According to LDA, Cu7Si in Fm-3m has a lowest q = 0 optical phonon frequency ν<sub>opt</sub> (minus sign if imaginary) of 98.03 cm^-1. According to r2SCAN, Al<sub>2</sub>BGaP<sub>4</sub> in Pm, #6 has an average distance from the P site to the atoms in its nearest-neighbour shell of 2.229 angstrom. According to PBEsol, HgIn<sub>4</sub>SSb<sub>4</sub> in R3m, #160 (+1% uniaxial strain along [1-100]) has a calculated bandgap of 0.0 eV. At the SevenNet-l3i5+D3(BJ) (machine-learned potential) level, Ag<sub>2</sub>CdSe<sub>4</sub>Si in I-42m, #121 (+0.5% uniaxial strain along [001]) shows a lowest q = 0 optical phonon frequency ν<sub>opt</sub> (minus sign if imaginary) of 19.83 cm^-1. According to mBEEF, ScZrRh2 in Fm-3m has a formation energy from the elements of -1.0 eV per atom. At the PBEsol level, O<sub>3</sub>SZn<sub>4</sub> in I-42m, #121 (at 4 GPa) shows a calculated E<sub>g</sub> (direct) of 0.832 eV. At the r2SCAN+rVV10 level, S<sub>2</sub>Sb<sub>3</sub> in I4/mmm, #139 shows a density of states within about 0.2 eV of the Fermi energy of 0.342 states/eV per atom. At the HSE06 level, C<sub>2</sub>Ge<sub>7</sub>Sn in I-4m2, #119 (+2% biaxial strain in the (100) plane, other dimensions held) (remark: doubtful: the cells may differ in a second way, such as a distortion that only some of them made, so their differences needn't come from the stated change) shows a total energy per atom referenced to zero strain of 8.777 meV/atom and a direction-averaged in-plane stress σ<sub>ip</sub> (positive for tension) of 3.763 GPa. At the LDA level, MgCd2Hg2Se5 in Imm2 (remark: doubtful: it includes the strain energy of another functional's geometry) shows a formation energy from the elements of -0.5 eV per atom. According to HSE06, NaLi3B2F10 in C2/m (+1% biaxial strain in the (001) plane) (remark: without LO-TO splitting) has an ω<sub>max</sub>(Γ) of 1108 cm^-1. At the PET-MAD-S 1.6 (machine-learned potential) level, AsReV in P4/nmm, #129 shows a highest Γ-point phonon frequency of the simulation cell of 361.7 cm^-1. At the PBEsol level, AlCaSb in I4/mmm, #139 shows a density of states within about 0.2 eV of the Fermi energy of 0.471 states/eV per atom, a single-crystal elastic constant C11 of 62.68 GPa, a single-crystal elastic constant C12 of 60.09 GPa, a single-crystal elastic constant C13 of 21.37 GPa, a single-crystal elastic constant C33 of 89.70 GPa and a single-crystal elastic constant C44 of 17.77 GPa. At the HISS+SOC level, Mg<sub>4</sub>PbSeTe<sub>4</sub> in I4/mmm, #139 (at 4 GPa) shows a calculated bandgap of 1.0 eV. According to PET-OMat-S (machine-learned potential), HgMgSe<sub>3</sub>Zn in Pmm2, #25 has a polycrystalline shear modulus in the Voigt-Reuss-Hill approximation of 18.16 GPa, a Young's modulus E in the Hill approximation of 48.23 GPa, a ν<sub>H</sub> of 0.328, a longitudinal wave velocity of the polycrystalline aggregate of 3.624 km/s, an aggregate shear-wave velocity V<sub>S</sub> of 1.833 km/s and an elastic Debye temperature θ<sub>D</sub> of 203.9 K. According to LDA, Zr2Pt2Se7Te in P3m1 has a V/N of 22 Å³/atom. According to PBEsol+D3(BJ), MgSiS3 in R-3 has a formation energy from the elements of -1.1 eV per atom. According to PBEsol, RhIr3 in Cmmm has a bulk resistivity at room temperature of 5 μΩ cm. At the HSEsol level, CuIr<sub>2</sub>Mo in P4/mmm, #123 (remark: without LO-TO splitting) shows an ω<sub>max</sub>(Γ) of 249 cm^-1. At the r2SCAN level, Ba3InN3 in P63/m shows a V/N of 24 Å³/atom. At the vdW-DF3-opt2 level, W3Zn2CdAl6 in Fmmm shows a V/N of 15 Å³/atom. According to PBEsol+SOC, GaPtV<sub>2</sub> in P4/mmm, #123 (remark: doubtful: it includes the strain energy of another functional's geometry) has a formation energy from the elements of -0.4 eV per atom. At the rVV10 level, S<sub>4</sub>SeZr in P2/m, #10 shows a V/N of 23 Å³/atom. At the PBEsol level, AlCdY<sub>4</sub>Zn<sub>2</sub> in R-3m, #166 shows a V/N of 23 Å³/atom. According to PET-MAD-S 1.6 (machine-learned potential), Cd<sub>5</sub>HgS<sub>2</sub>Te<sub>4</sub> in P3m1, #156 (remark: without LO-TO splitting) has an ω<sub>max</sub>(Γ) of 268 cm^-1. According to HSE06, InNi<sub>2</sub>SbTi<sub>2</sub> in I-42d, #122 has a calculated bandgap of 0.6 eV. According to OFR2, BaSrTiNbO6 in F-43m (remark: doubtful: it includes the strain energy of another functional's geometry) has a formation energy from the elements of -3.2 eV per atom. At the r2SCAN level, C<sub>3</sub>Cr<sub>4</sub>NTi<sub>4</sub> in I4mm, #107 shows a density of 5.822 g/cc, an avg. NN distance r<sub>NN</sub> of 1.979 angstrom, an a-axis lattice constant of 4.273 angstrom, a c-axis length of 14.04 angstrom, a N–neighbour distance averaged over the 6 closest atoms of 2.087 angstrom and a C–neighbour distance averaged over the 6 closest atoms of 2.096 angstrom. According to PBEsol, Ga<sub>5</sub>Hf<sub>2</sub>Zn in Cmmm, #65 has a compression modulus of 113 GPa. At the SevenNet-0 (machine-learned potential) level, In3AlSb2As2 in C2 shows a formation energy from the elements of -0.2 eV per atom. At the PET-OMat-S (machine-learned potential) level, GaH<sub>4</sub>InNa<sub>2</sub> in Amm2, #38 shows a V/N of 17 Å³/atom. According to PBEsol, Ti3Ir2NiGa3 in P-62m has a V/N of 14 Å³/atom. According to QSGW, BLiO<sub>4</sub>Sn in I-4, #82 has a calculated E<sub>g</sub> (direct) of 6.992 eV.